Calculated properties

rhombohedral Y-Rh-Ag compound Y4Rh2Ag (R-3m) by DFT (r2SCAN) -> real relative permittivity (n² − k²) at 633 nm -5.1, ε2 at 633 nm 12
monoclinic lithium cadmium platinum oxide Li3Cd2PtO6 (C2/m) by hybrid DFT (HSE06) -> theoretical single-spin-channel band gap 3.98 eV
tetragonal strontium hafnium oxide Sr4Hf3O10 (I4/mmm) by GW (G0W0@r2SCAN) -> theoretical lowest direct bandgap 6.29 eV, quasiparticle weight at the valence band maximum 0.77, quasi-particle pole strength at the conduction band bottom 0.84, theoretical E_gap with SO coupling 5.96 eV, theoretical smallest direct gap including spin–orbit coupling (SOC) 6.21 eV
AgIn4SnS8 (R3m), 119Sn Mössbauer spectrum by DFT (r2SCAN) -> δ(Sn) relative to CaSnO3 or SnO2 2.37 mm/s, quadrupole splitting (QS) at the Sn site 0.18 mm/s, main component Vzz of the EFG tensor at Sn -2.15 ×10²¹ V/m², EFG asymmetry parameter η at the Sn site 0.00
tetragonal LaIrGeSi2 (I4mm) by DFT (r2SCAN) -> main component Vzz of the EFG tensor at La 0.71 ×10²¹ V/m², EFG asymmetry parameter η at the La site 0.00, La NQCC (absolute value) 3.54 MHz, La NQR frequency ν_NQR (highest line) 0.758 MHz, main component Vzz of the EFG tensor at Ge -8.14 ×10²¹ V/m², EFG asymmetry parameter η at the Ge site 0.00
Ba2CuMgFe2F14 (C2/c) by r2SCAN+U -> net magnetization 0.45 μ_B/atom
rhombohedral La-Mg-Ga compound La2Mg16Ga (R3m) by DFT (r2SCAN) -> formation energy from the elements -0.11 eV atom⁻¹
monoclinic indium gallium chromium sulfide InGa2CrS6 (C2/c) by DFT (r2SCAN) -> ⟨q_Bader⟩(In) 1.49 e, ⟨q_Bader⟩(Ga) 1.35 e, ⟨q_Bader⟩(Cr) 1.45 e, ⟨q_Bader⟩(S) -0.94 e